Crystal & System & Method & Remark & Lower limit of log10 of the uptake-rate ratio Cu(111)/Si$_3$N$_4$ at 150 °C & Lower limit of log10 of the uptake-rate ratio Cu(111)/Si$_3$N$_4$ at 250 °C & Upper bound of log_10(r_Cu(111)/r_Si$_3$N$_4$), r = uptake rate, at 150 °C & Upper bound of log_10(r_Cu(111)/r_Si$_3$N$_4$), r = uptake rate, at 250 °C \\
\hline
clean Cu(111) vs. a-Si$_3$N$_4$ bearing 4.3 NH$_2$/nm² and 4.3 NH/nm² & initial uptake of tetrakis(tert-butoxo)hafnium after the inhibitor butanethiol (100 Pa; a full layer wherever it stays), precursor at 10 Pa & transition-state theory on r2SCAN+rVV10 (no better than guessing on published processes) & this method missed its lab check on sticking probabilities; first steps on ideal surfaces, not a film's selectivity; one patch of a glass that a learned potential made; the limits are for a further step that takes 1 s or no time; the slab has a lower form; this approach missed its lab check on selectivity; uptake on Cu(111) is rough & -52.2 & -42.7 & -38.0 & -31.0 \\